Calculated properties

compound, symmetry, observed, theory, result
WPt, Pmma, -, GGA-PBE, ρ_calc 20.24 g cm⁻³; E_coh 7.21 eV per atom; DOS at the Fermi level 0.71 per eV per atom
RaBe3O4, P1, -, r²SCAN+rVV10, ρ_calc 5.70 g cm⁻³; E_coh 5.95 eV per atom
In2Ti4N5, P-3m1, -, r2SCAN meta-GGA, ρ_calc 5.99 g cm⁻³; E_coh 5.71 eV per atom; DOS at the Fermi level 0.281 per eV per atom
CaPo, F-43m, "CaPo (halite type, Fm-3m): density 6.04 g/cm³", r²SCAN+rVV10, ρ_calc 4.42 g cm⁻³; energy above the lowest-energy combination of other phases 320 meV per atom; E_coh 3.64 eV per atom
ThOI2, R3m, -, r²SCAN+rVV10, ρ_calc 7.24 g cm⁻³; energy above the lowest-energy combination of other phases -34 meV per atom; E_coh 5.55 eV per atom
RbNa2VO4, I-42m, -, r2SCAN meta-GGA, ρ_calc 3.27 g cm⁻³; energy above the lowest-energy combination of other phases 9 meV per atom; E_coh 4.72 eV per atom
Ba4Al2Hf2O11, Cm, -, r2SCAN meta-GGA, ρ_calc 6.64 g cm⁻³; energy above the lowest-energy combination of other phases 35 meV per atom; E_coh 6.54 eV per atom
delta-WC, -, "density 15.63 g/cm³ (hexagonal), cohesive energy 376 kcal/mol", r2SCAN meta-GGA, ρ_calc 15.62 g cm⁻³; energy above the lowest-energy combination of other phases -172 meV per atom; E_coh 7.97 eV per atom; DOS at the Fermi level 0.14 per eV per atom
WMo2S6, Cmcm, -, r²SCAN+rVV10, ρ_calc 5.79 g cm⁻³; energy above the lowest-energy combination of other phases -2 meV per atom; E_coh 5.29 eV per atom
TiTaS4, C2/m, -, r²SCAN+rVV10, ρ_calc 5.10 g cm⁻³; energy above the lowest-energy combination of other phases -5 meV per atom; E_coh 5.63 eV per atom; DOS at the Fermi level 0.37 per eV per atom
CoRhO3, Pna2_1, -, r2SCAN meta-GGA, ρ_calc 7.61 g cm⁻³; energy above the lowest-energy combination of other phases 61 meV per atom; E_coh 4.80 eV per atom
Cu2ZnCl4, Fd-3m, -, r2SCAN meta-GGA, ρ_calc 4.10 g cm⁻³; E_coh 2.90 eV per atom